## c-silicon, Se_Si–Te_Si pair, charge +2, atom: Se with 3 Si at 2.40 Å, part of the defect
r2SCAN ΔSCF results
remark: such values missed their lab check, which had only other elements; one k-point can split like atoms by about 0.3 eV; less sure, as charge may have moved towards the hole
Se 3d core-level shift with respect to Se_Si in the 0 charge state: 0.33 eV
final-state component of the Se 3d CLS (vs. Se_Si with q = 0): 0.22 eV

## amorphous Ga-Zn-O with Ga:Zn = 5:1, O atom (bonded to 3 Ga at 1.83 to 2.08 Å), melt-quench model no. 7, without defects
r2SCAN with semicore states results
remark: such values missed their lab check; a learned potential made the glass
C_Q(¹⁷O): 5.71 MHz

## wurtzite AlN (P63mc), Ti on Al's site, charge 0, spin 1/2, about Cs symmetry, nucleus: Al with 4 N at 1.88 to 1.90 Å, 3.03 Å from the atom with the most spin, mean of 2 alike
DD-PBE0 on HSE06 geometries results
remark: the isotropic part lacks core polarization
²⁷Al isotropic hyperfine coupling constant: 16.6 MHz
²⁷Al anisotropic hyperfine constant b (A∥ = a + 2b): 0.82 MHz

## the reaction Rh(acac)(CO)2* → Rh(acac)(CO)* + CO* on Rh(111) precovered with 15.9 Zn per nm², 1.57 nm² cell, acac: acetylacetonate
optB88-vdW//rev-vdW-DF2 results
remark: the same calculation in rev-vdW-DF2 missed its lab check on clean surfaces' barriers; it binds differently on the clean surface
transition-state energy relative to that on the clean surface, both referenced to the gas phase: 2.74 eV

## wurtzite GaN (P63mc), Fe on Ga's site next to Li on Ga's site, charge -1, spin 3, about Cs symmetry, nucleus: Ga with 4 N at 1.93 to 1.95 Å, 3.19 Å from the atom with the most spin, mean of 2 alike
r2SCAN on HSE06 geometries results
remark: a state with opposed spins is lower; not HSE06's ground state; the isotropic part lacks core polarization; in a test radical the isotropic part was over 25% off the all-electron value
⁶⁹Ga isotropic hyperfine coupling: -10.0 MHz
dipolar hyperfine coupling T(⁶⁹Ga) (A∥ = A_iso + 2T): 0.69 MHz

## amorphous In-Zn-O with In:Zn = 5:1, O atom (bonded to 3 In; 2.69 Å from the defect) at interstitial H (charge -1; as H on metal; nearest metals Zn at 1.7 Å, In at 2.2 Å, In at 2.4 Å, Zn at 3.1 Å and In at 3.1 Å)
DFT-r2SCAN results
remark: such values missed their lab check; a learned potential made the glass; usually not the lowest form at this charge; includes a lasting rearrangement of the glass
C_Q(¹⁷O): 5.41 MHz
ηQ: 0.26

## atomic F adsorbed on Al/Ir-terminated IrAl(110) precovered with 11.7 F per nm², supercell area of 1.02 nm²
rev-vdW-DF2 results
remark: the surface itself rearranges; the layer rearranges into a lower form than its reference; an adsorbed state may be short-lived; the layer has a lower arrangement that the search missed; may include a further rebuilding of the surface
net Bader charge of the adsorbate: -0.90 e
ΔΦ_ads: -0.03 eV
highest unscaled harmonic adsorbate frequency ω_max: 403 cm-1

## aqueous cleavage of the In-O bond of In(OH)2(H2O)-OGa(OH)2(H2O) (a cluster model of an oxide of In, Ga, Zn or Sn, such as IGZO or ITO) by HF2⁻, 3 extra explicit H2O, [etchant] = 1 M, incoming ligand coordinates to the metal first
LC-ωPBE-D3(BJ)/SMD//B3LYP-D4 results
remark: this method missed its lab check; includes the metal's uptake of water; the metal may hold too few waters; forms with a further bridge, which can be much lower, were left out
free energy of the product complex with respect to the isolated reactants at 25 °C: -50.8 kJ/mol

## clean (-111) face of m-HfO2, reaction AlMe2* → AlMe* + Me* (further dissociation; following AlMe3 → AlMe2* + Me*; the grafted Al is bonded to two O of the surface), cell area 1.31 nm²
r2SCAN+rVV10 results
ΔE_ZPE for the activation barrier: -0.04 eV
zero-point correction to the reaction energy: -0.03 eV

## the aqueous cleavage of the Al-O bond of AlCl2(H2O)-OAl(OH)2(H2O) (a cluster model of Al2O3) by H2O2 (keeping its O-O bond), 3 further explicit waters, etchant at 1 mol/L, an alternative to the lowest path found, a path on which the metal first binds the new group
PBE0-D3(BJ)/SMD//B3LYP-D4 results
remark: this method missed its lab check; the metal has fewer neighbors than in many solids, so may react far more easily than its film; the metal may hold too few waters; ωB97M-V's barriers on metals are below measured ones; forms with a further bridge, which can be much lower, were left out
ΔG‡(25 °C, largest rise from reactants or any earlier minimum): 53.1 kJ/mol

## amorphous In-Zn-O with In:Zn = 1:3, 18 In atoms, melt-quench model no. 5, without defects
r2SCAN with semicore states results
remark: such values missed their lab check, which had only other elements; a learned potential made the glass
¹¹⁵In C_Q magnitude averaged over all sites: 214 MHz
site-averaged magnitude of the ¹¹⁵In NMR quadrupolar coupling C_Q (7 sites with 5 O in the first coordination shell): 221 MHz
site-averaged magnitude of the ¹¹⁵In NMR quadrupolar coupling C_Q (9 sites with 6 O in the first coordination shell): 198 MHz

## BN (F-43m), vanadium (V, which isn't a vacancy) on B's site, charge +1, spin 1/2, about D2d symmetry, nucleus: B with 4 N at 1.56 to 1.57 Å, 3.62 Å from the atom with the most spin, mean of 4 alike
DFT-HSE06 results
remark: in a test radical the isotropic part was over 25% off the all-electron value
isotropic hyperfine parameter a for ¹¹B: 0.19 MHz
A_dip(¹¹B) (A∥ = A_iso + 2A_dip): 0.60 MHz

## alpha-cristobalite SiO2 (101) surface carrying 4.9 × 10¹⁴ single silanols/cm², band of the O-H stretch of weakly hydrogen-bonded OH bonded to Si (the lower in wavenumber of 2 such; one mode per cell) at the reacting site before the step O-H* + Hf(NEtMe)4 → O-Hf(NEtMe)3* + HNEtMe, 1.6 nm² surface cell
rev-vdW-DF2 results
average length of the stretching bonds: 0.981 Å

## hafnon (hafnium orthosilicate), Bi_Hf center, charge -1, atom: Si with 4 O at 1.61 to 1.63 Å, 3.0 Å from the defect
DFT-r2SCAN results
net Bader charge on Si in the ground state: 3.19 e
Bader charge difference Δq of Si (defective minus pristine crystal): 0.00 e

## monoclinic ZrO2 (P21/c), Mn on Zr's site, net spin 3 μB at charge 0 and 4 μB at charge -1
HISS results
remark: such values missed their lab check
emission bandwidth at 0 K for electron capture by a center of charge 0: 0.66 eV

## rutile SnO2 (P42/mnm), Cd on Sn's site, net spin 3 μB at charge +1 and 2 μB at charge 0, in a metastable form at charge 0
DFT-HSE06 results
remark: such values missed their lab check
Franck–Condon relaxation energy in charge state +1 after a vertical transition from charge state 0: 0.59 eV
Huang–Rhys factor on the q = +1 potential energy surface, starting from the q = 0 structure: 11
effective mode energy in charge state +1, one-dimensional +1/0 configuration coordinate: 41 meV
Franck–Condon relaxation energy in charge state 0 after a vertical transition from charge state +1: 0.65 eV
Huang–Rhys factor on the q = 0 potential energy surface, starting from the q = +1 structure: 12
effective mode energy in charge state 0, one-dimensional +1/0 configuration coordinate: 45 meV